DFT results

## wurtzite-stannite Ag₂GeS₄Zn, electrons
r²SCAN + SOC results
largest ratio of power factor to scattering time at 900 K with a thermopower of at least 100 μV/K in magnitude: 8.5 ×10¹⁰ W/(m K² s)